DFT results

H₂SSc₂ (P3̄m1); DFT-r2SCAN; mean atomic volume 12.4 Å³ per atom
AuS (P2₁/c), temperature: 600, bands: hse06, carriers: holes, doping: 19; AMSET without the carriers' screening of phonons (r²SCAN's bands fitted to HSE06's, with spin-orbit coupling); hole POP scattering rate at 600 K (undoped crystal) 23.2 per ps; thermoelectric power from AMSET for 10¹⁹ holes/cm³ at 600 K 476 μV K⁻¹
CuPd2O3 (Cccm), temperature: 300; Boltzmann equation in PET-MAD, on a structure that the potential relaxed and DFT didn't; average phonon thermal conductivity at room temperature from Boltzmann transport with an ML potential 34.34 W/m·K; largest eigenvalue of the κ_l tensor at room temperature (MLIP + BTE) 40.10 W/m·K; Boltzmann-transport lattice thermal conductivity κ_l along the poorest-conducting direction at room temperature from a machine-learned force field 26.54 W/m·K; lattice thermal conductivity anisotropy ratio κ_max/κ_min at room temperature (BTE, machine-learned potential) 1.51; mean phonon thermal conductivity κ_ph at room temperature for isotopically pure material (Boltzmann transport, machine-learned force field) 35.99 W/m·K; MLIP-BTE average phonon linewidth normalized by frequency at room temperature 0.80 %
Ni₃O₇Rb₂ (P1̄); r²SCAN+U+rVV10; crystallographic density D_x 4.91 g/cc; energy above the convex hull of competing phases 111 meV per atom
PF₃·2HF (P1), (21̄0) surface plane; r²SCAN+rVV10; specific surface energy 0.11 J m-2
FGa (P4/nmm); r²SCAN+rVV10; magnetic moment 0.00 μB/atom
F₆Li₃U (Cmcm); r²SCAN+U; crystallographic density D_x 5.86 g/cc; energy above the convex hull of competing phases 38 meV per atom
ScTaB4 (Immm), (102) surface; DFT-r2SCAN; WF 4.14 eV